DFT results

With RPBE on r²SCAN geometries, we obtain for the recoil ejection of F from the surface of initially bare Si(100), with buckled dimers (p(2×2)), then modified (added HF: 3.4 per nm²) (kick along the outward normal to the F atom, which has 1 F-Si bond to the surface and is outermost, 1.18 nm² cell at 0 K) (remark: the same calculation in r2SCAN missed its lab check on differences between elements' cohesive energies) a frozen-atom removal energy (to take neutral F far away with every atom frozen) of 5.58 eV.